Computed values

[r2SCAN+rVV10] H-covered Si(001)-2×1, strained by −3.0% in its plane, reaction SiH4(g) + H* → SiH3* + H2(g) (exchange with a surface group; the molecule's Si atom gives one of its own H atoms to the leaving group, and takes the surface's) at a surface Si atom, 2.22 nm² slab cell: length of the new Si-Si bond in the product = 2.34 Å, length of the new Si-H bond in the product = 1.49 Å
[r2SCAN+rVV10] 4H-SiC(11-20) with all other sites capped by H, reaction SiCl2(g) → SiCl2* (addition to dangling bonds; one Si atom bonds to the bare site) at a bare Si atom, with an H-terminated C neighbour, 1.07 nm² supercell: length of the new Si-Si bond in the product = 2.42 Å